1. triclinic lead oxalate (P-1), +0.5% equibiaxial strain in (001): rev-vdW-DF2 maximum first-shell C–neighbour separation r_max 1.277 Å, out-of-plane strain normal to (001) -0.550 %
2. monoclinic Al8C3Si3 (Cm), +2% equibiaxial strain in (001): DFT (PBE) maximum first-shell C–neighbour separation r_max 2.178 Å, out-of-plane strain normal to (001) -1.179 %